Calculated properties

According to r²SCAN, the (In_Ge–C_Ge) defect complex in germanium (-1 charge state, lattice parameters fixed at experimental values) (remark: such values missed their lab check; one k-point can split like atoms by about 0.3 eV) has an initial-state E_B(defective) − E_B(pristine) for Ge 2p, averaged over 3 atoms 2.6 Å from the defect center of 0.15 eV, an initial-state E_B(defective) − E_B(pristine) for Ge 2p, averaged over 3 atoms 3.3 Å from the defect center of -0.62 eV, an initial-state E_B(defective) − E_B(pristine) for Ge 2p, averaged over 5 atoms 4.0 Å from the defect center of -0.11 eV, an initial-state E_B(defective) − E_B(pristine) for Ge 2p, averaged over 5 atoms 4.3 Å from the defect center of -0.30 eV and an initial-state E_B(defective) − E_B(pristine) for Ge 2p, averaged over 3 atoms 4.7 Å from the defect center of -0.18 eV. According to r²SCAN, the (Sb_Si–B_Si) defect complex in zinc blende Si₀.₅Ge₀.₅ in F4̄3m, #216 (chemically ordered alloy, defect charge 0) (remark: such values missed their lab check; one k-point can split like atoms by about 0.3 eV) has a defect-induced change in the 2p binding energy of one germanium atom 1.4 Å from the center of the defect (initial-state model, relative to the perfect crystal) of 0.24 eV, an initial-state E_B(defective) − E_B(pristine) for Ge 2p, averaged over 2 atoms 2.9 Å from the defect center of -0.07 eV, an initial-state E_B(defective) − E_B(pristine) for Ge 2p, averaged over 2 atoms 3.3 Å from the defect center of 0.29 eV, a defect-induced change in the 2p binding energy of one germanium atom 3.9 Å from the center of the defect (initial-state model, relative to the perfect crystal) of -0.12 eV, an initial-state E_B(defective) − E_B(pristine) for Si 2p, averaged over 2 atoms 4.3 Å from the defect center of -0.08 eV and a defect-induced change in the 2p binding energy of one germanium atom 4.4 Å from the center of the defect (initial-state model, relative to the perfect crystal) of 0.36 eV.